Computed values

Crystal	Symmetry	Method	Result	measured
Y2ScN3	P-3m1	r2SCAN meta-GGA	crystal density 5.40 g/cm3; decomposition energy ΔE_d (compound minus competing phases) 52 meV atom⁻¹; cohesive energy 6.42 eV/atom	-
orthorhombic Pd2Sb	Cmc2_1	r2SCAN meta-GGA	crystal density 10.53 g/cm3; decomposition energy ΔE_d (compound minus competing phases) -2 meV atom⁻¹; cohesive energy 4.03 eV/atom; density of states at the Fermi energy 0.24 per eV per atom	density 10.694 g/cm³ (naldrettite, calculated from X-ray cell)